{"formula": "gaseous NCl2Br", "case": "name: bromodichloroamine", "xc": "CCSD(T)//ωB97X-D3(BJ)", "remark": "not checked against measurements", "IE_ad [eV]": 9.49, "vertical electron affinity (VEA) [eV]": 1.22, "adiabatic electron affinity with substantial bond lengthening in the anion [eV]": 2.44, "negative-ion vertical detachment energy (ion considerably stretched) [eV]": 3.34}
{"formula": "gaseous SbMe(NHMe)", "case": "name: methyl(methylamido)antimony", "xc": "ωB97M-V//ωB97X-D3(BJ)", "remark": "not checked against measurements", "IE_ad [eV]": 6.57}
{"formula": "gaseous FeOF2", "case": "name: difluorooxoiron", "xc": "PBE0-D3(BJ)//ωB97X-D3(BJ)", "remark": "not checked against measurements; a ground state's spin is unsure", "IE_ad [eV]": 11.56}
{"formula": "gaseous MnO3", "case": "name: manganese trioxide", "xc": "B2GP-PLYP-D3(BJ)//ωB97X-D3(BJ)", "remark": "not checked against measurements; the double hybrid and the other functionals disagree", "adiabatic ionization energy (rearranged cation) [eV]": 14.01, "vertical detachment energy of the anion [eV]": 5.88}